First-principles data

SOGGA run on CoPtPdNi(1 0 0) surface in I-4m2, tetragonal, film thickness 5.6 Å (remark: doubtful: it includes the strain energy of another functional's geometry) finished: surface energy = 2.50 J/m2
hybrid DFT (HSE06) run on Ta2Co3Sn(10-10) surface in P63/mmc, hexagonal, film thickness 12.9 Å (remark: doubtful: it includes the strain energy of another functional's geometry) finished: surface energy = 2.82 J/m2
DFT (PBEsol) run on ScNi2B2C(1 0 0) surface in I4/mmm, tetragonal, film thickness 5.0 Å finished: surface energy = 2.62 J/m2
PET-OMat-S (machine-learned potential) run on CeCrS3(0 1 0) surface in Pnma, orthorhombic, film thickness 3.7 Å finished: surface energy = 0.38 J/m2
PBEsol+D3(BJ) run on AuInSn(1 1 0) surface in F-43m, cubic, film thickness 11.7 Å (remark: doubtful: it includes the strain energy of another functional's geometry) finished: surface energy = 1.03 J/m2
DFT (r2SCAN) run on In4P3As(11-20) surface in R3m, rhombohedral, film thickness 4.2 Å finished: surface energy = 0.55 J/m2
WC run on CaRhGeSi2(1 0 0) surface in I4mm, tetragonal, film thickness 6.2 Å (remark: doubtful: it includes the strain energy of another functional's geometry) finished: surface energy = 1.11 J/m2
r²SCAN+rVV10 run on Ni2Se3(10-11) surface in R-3c, rhombohedral, film thickness 5.0 Å finished: surface energy = 0.73 J/m2
MS-B86bl run on CaPdNiP2 in I-4m2, (100) surface, 8.0 Å film (remark: doubtful: it includes the strain energy of another functional's geometry) finished: surface energy = 0.96 J/m2
DFT (r2SCAN) run on TaPt4 in I4/m, (100) surface, 12.5 Å film finished: surface energy = 2.32 J/m2
HISS run on GaAlP2(0 0 1) surface in P21/m, monoclinic, film thickness 12.9 Å (remark: doubtful: it includes the strain energy of another functional's geometry) finished: surface energy = 0.45 J/m2
PET-OMat-S (machine-learned potential) run on Mg2Pd3Zn4(0 1 0) surface in C2/m, monoclinic, film thickness 7.8 Å finished: surface energy = 1.09 J/m2
DFT (PBEsol) run on HfZrN in P3m1, (11-20) surface, 14.5 Å film finished: surface energy = 2.25 J/m2
DFT (PBEsol) run on Ag3Cu2(1 1 0) surface in P4mm, tetragonal, film thickness 8.1 Å finished: surface energy = 1.28 J/m2
DFT (PBEsol) run on V5MnFe4 in P4/mmm, (110) surface, 4.0 Å film finished: surface energy = 2.75 J/m2
SevenNet-l3i5 (machine-learned potential) run on WFe2Ni(1 0 0) surface in I-4m2, tetragonal, film thickness 7.2 Å finished: surface energy = 3.07 J/m2